Simulation summary

| Formula | Case | Theory | Remark | Outward translational energy of desorbed SiCl3 (estimated, 15.18 eV recoil) [eV] | Estimated outward kinetic energy of the ejected Si atom after a recoil of 16.01 eV [eV] | Estimated outward kinetic energy of the ejected Si atom after a recoil of 18.25 eV [eV] |
|---|---|---|---|---|---|---|
| Cl/Si(100) at a coverage of 10.2 nm⁻² (substrate initially bare with p(2×2) buckled dimers) | recoil ejection of Si from the surface, kick along the outward normal to the Si atom and not to its ligands, which has 1 Si-Si and 3 Si-Cl bonds to the surface or its ligands and lies 1.03 Å below the highest atom, 1.18 nm² cell at 0 K | r2SCAN molecular dynamics | not checked against measurements | 2.18 | 0.88 | 3.29 |